DFT results

With SevenNet-l3i5 (machine-learned potential), we obtain for Pb2SnHfO6 (space group P4mm) a volume of 14.4 Å³/atom.